H/Si(001)-(2×1), H-covered everywhere but the reaction site, reaction GeH3* + H* → GeH2* + H2(g) (elimination from an adsorbed fragment; the group's H leaves with the other site's H) at neighbouring atoms of two dimers in one row (Si-GeH3 and Si-H), 2.36 nm² supercell by rev-vdW-DF2//r2SCAN+rVV10 (remark: not checked against measurements) -> activation energy 2.61 eV, reverse barrier from the adsorbed products 1.71 eV
α-cristobalite SiO2(101) with 2.4 OSiMe3 and 2.4 OH per nm², reaction O-H* + SiMe3(NMe2) → O-SiMe3* + HNMe2 (first ligand exchange), 1.63 nm² cell by rev-vdW-DF2//r2SCAN+rVV10 (remark: r2SCAN+rVV10 missed its lab check on barriers) -> E_a from the adsorbed state 0.57 eV, E_TS relative to separated reactants 0.14 eV, reverse barrier from the adsorbed products 1.08 eV, E_a,overall incl. desorption (largest energy increase from any state to a later one) 0.57 eV